| formula | symmetry | method | density of states within about 0.4 eV of the Fermi level [states/eV per atom] | highest zone-centre vibration of the computed cell [cm⁻¹] | energy of mixing from ScAl3 and LiAl3 in the Pm-3m structure [meV/atom] |
|---|---|---|---|---|---|
| cubic LiScAl6 | #225 | GGA-PBEsol | 0.333 | 367.9 | 5.123 |